Zn$_2$MnFe$_3$O$_8$ [C2/m, #12] was studied in r2SCAN+U, where its theoretical density equals 5.30 g cm⁻³ and its decomposition energy (negative if stable) equals 9 meV/atom.
Within r2SCAN+U, Ni8CrGe7Te8O48 [P1] is found to have a theoretical density of 6.17 g cm⁻³ and a decomposition energy (negative if stable) of 36 meV/atom.
Within DFT (r2SCAN), Nb$_2$PSe$_2$ [R$\bar{3}$m, #166] is found to have a theoretical density of 6.11 g cm⁻³, a decomposition energy (negative if stable) of 118 meV/atom, a cohesive energy (E$_{coh}$) of 5.19 eV atom⁻¹ and a D(E$_F$) of 0.71 per eV per atom.
Within DFT (r2SCAN), K$_2$C$_6$ON$_8$ [Fddd, #70] is found to have a theoretical density of 2.21 g cm⁻³, a decomposition energy (negative if stable) of 61 meV/atom and a cohesive energy (E$_{coh}$) of 5.51 eV atom⁻¹.
MgAl4GeN6 [P21] was studied in DFT (r2SCAN), where its theoretical density equals 3.70 g cm⁻³, its decomposition energy (negative if stable) equals 16 meV/atom and its cohesive energy (E$_{coh}$) equals 5.37 eV atom⁻¹.
sodium bismuth sulfide [R$\bar{3}$m, #166] was studied in r2SCAN+rVV10, where its theoretical density equals 5.23 g cm⁻³, its decomposition energy (negative if stable) equals -95 meV/atom and its cohesive energy (E$_{coh}$) equals 3.35 eV atom⁻¹.
Within DFT (r2SCAN), Ca$_5$Cu$_6$PbP$_6$ [P$\bar{3}$1m, #162] is found to have a theoretical density of 4.82 g cm⁻³, a decomposition energy (negative if stable) of 19 meV/atom, a cohesive energy (E$_{coh}$) of 4.00 eV atom⁻¹ and a D(E$_F$) of 0.15 per eV per atom.
Experimentally, NbGe2 (P6222) has a density of 8.295 g/cm³ (CrSi2 type, X-ray density). Within r2SCAN-L, niobium digermanide [P6$_2$22, #180] is found to have a theoretical density of 8.10 g cm⁻³ and a D(E$_F$) of 0.49 per eV per atom.
Measurements on CuAlTe2 (chalcopyrite, I-42d) find a density of 5.5 g/cm³. Within r2SCAN+rVV10, copper aluminum ditelluride [P2$_1$/c, #14] is found to have a theoretical density of 5.12 g cm⁻³ and a cohesive energy (E$_{coh}$) of 3.56 eV atom⁻¹.
Within r2SCAN+rVV10, CsNd$_{12}$Co$_{12}$Si$_{12}$ [Cmmm, #65] is found to have a theoretical density of 5.86 g cm⁻³, a decomposition energy (negative if stable) of 40 meV/atom and a D(E$_F$) of 0.24 per eV per atom.
Within DFT (r2SCAN), Ba3BN3 [P4/mmm] is found to have a theoretical density of 5.23 g cm⁻³, a decomposition energy (negative if stable) of 8 meV/atom and a cohesive energy (E$_{coh}$) of 4.81 eV atom⁻¹.
Within r2SCAN+D4, monoclinic Bi(OH)₂F [P2₁/m, No. 11] is found to have a theoretical density of 6.80 g cm⁻³.
MoNi$_{20}$Zn$_2$B$_6$ [Imm2, #44] was studied in DFT (r2SCAN), where its theoretical density equals 8.54 g cm⁻³, its decomposition energy (negative if stable) equals 31 meV/atom, its cohesive energy (E$_{coh}$) equals 5.01 eV atom⁻¹ and its D(E$_F$) equals 0.69 per eV per atom.
Rb$_3$Ga$_{10}$Sb$_7$ [I4$_1$md, #109] was studied in r2SCAN+rVV10, where its theoretical density equals 5.35 g cm⁻³, its decomposition energy (negative if stable) equals -49 meV/atom and its cohesive energy (E$_{coh}$) equals 2.96 eV atom⁻¹.
CaY$_{12}$Zr$_2$TcO$_{24}$ [R$\bar{3}$, #148] was studied in DFT (r2SCAN), where its theoretical density equals 5.07 g cm⁻³, its decomposition energy (negative if stable) equals 90 meV/atom and its cohesive energy (E$_{coh}$) equals 7.05 eV atom⁻¹.
Pr$_3$Tb$_3$Al$_2$Br$_6$ [Fmmm, #69] was studied in r2SCAN+rVV10, where its theoretical density equals 5.71 g cm⁻³, its decomposition energy (negative if stable) equals 29 meV/atom and its D(E$_F$) equals 0.14 per eV per atom.
BaThAl [R-3m] was studied in r2SCAN+rVV10, where its theoretical density equals 5.75 g cm⁻³, its decomposition energy (negative if stable) equals 228 meV/atom, its cohesive energy (E$_{coh}$) equals 4.12 eV atom⁻¹ and its D(E$_F$) equals 0.82 per eV per atom.
Within DFT (r2SCAN), VWAs4 [C2/m] is found to have a theoretical density of 8.91 g cm⁻³, a decomposition energy (negative if stable) of -7 meV/atom, a cohesive energy (E$_{coh}$) of 4.28 eV atom⁻¹ and a D(E$_F$) of 0.26 per eV per atom.
Hf2CrCo3 [R-3m] was studied in DFT (r2SCAN), where its theoretical density equals 11.44 g cm⁻³, its decomposition energy (negative if stable) equals 121 meV/atom, its cohesive energy (E$_{coh}$) equals 5.23 eV atom⁻¹ and its D(E$_F$) equals 0.84 per eV per atom.
Within r2SCAN+U, Co$_2$Ga$_4$O$_9$ [C2/m, #12] is found to have a theoretical density of 5.99 g cm⁻³ and a decomposition energy (negative if stable) of 41 meV/atom.
Cu2NbSi [Cmcm] was studied in DFT (LDA), where its theoretical density equals 8.03 g cm⁻³, its decomposition energy (negative if stable) equals 28 meV/atom and its D(E$_F$) equals 0.36 per eV per atom.
Within DFT (r2SCAN), Pd$_5$Tl$_3$ [Pbcm, #57] is found to have a theoretical density of 12.78 g cm⁻³, a decomposition energy (negative if stable) of 42 meV/atom, a cohesive energy (E$_{coh}$) of 3.57 eV atom⁻¹ and a D(E$_F$) of 0.37 per eV per atom.
Within r2SCAN+rVV10, LiBeB$_5$As [P2$_1$/c, #14] is found to have a theoretical density of 3.21 g cm⁻³, a decomposition energy (negative if stable) of 120 meV/atom and a cohesive energy (E$_{coh}$) of 5.17 eV atom⁻¹.
La$_3$ThO$_6$I [Cmcm, #63] was studied in DFT (r2SCAN), where its theoretical density equals 6.27 g cm⁻³, its decomposition energy (negative if stable) equals 44 meV/atom and its cohesive energy (E$_{coh}$) equals 6.89 eV atom⁻¹.